Calculated properties

At the GGA-PBEsol level, VIr2(101) surface [No. 141] (7.4 Å thin film) shows a magnetization M of 0.0 μB/atom.
At the HSE06+D3(BJ) level, neutral tantalum on the selenium site (Ta_{Se}) (next to 1 Sn and 2 Ta) in HfTa2SnSe8 [No. 10] (36 atoms per supercell) shows a density of states N(E) averaged over approximately EF ± 0.4 eV of 0.188 states/eV per atom.
According to GGA-PBEsol, Fr2TeS2(110) surface [No. 36] (19.2 Å thin film) has an electron affinity χ of 2.4 eV.
At the GGA-PBEsol level, neutral phosphorus on the boron site (P_{B}) (site 3 of 5) in B5N3P2 [No. 160] (40 atoms per supercell) shows a calculated HOMO-LUMO gap of 0.000 eV.
At the GGA-PBEsol level, gold incorporated on the palladium sublattice (Au_{Pd}) in PdNi7 [No. 123] (25% Au doping) shows a density of states N(E) averaged over approximately EF ± 0.4 eV of 1.499 states/eV per atom, an electron spin polarization in an energy window around EF of -63.83 %, a net spin magnetisation per cell of 18.35 Bohr magnetons and a maximum local spin moment of 0.694 Bohr magnetons.
At the r²SCAN level, ScBiO3 [No. 2] shows an a-axis length of 3.974 Å, a lattice parameter b of 5.892 Å and a c-axis lattice parameter of 6.564 Å.
According to r²SCAN, antimony incorporated on the magnesium sublattice (Sb_{Mg}) in beta-NaFeO2-type MgSiN2 (6.25% Sb doping) (remark: doubtful: the cell isn't fully relaxed) has a net spin magnetisation per cell of 1 Bohr magnetons and a maximum local spin moment of 0.201 Bohr magnetons.
At the r²SCAN level, Ti3Pt4Si4 [No. 12] shows a density of states N(E) averaged over approximately EF ± 0.4 eV of 0.472 states/eV per atom.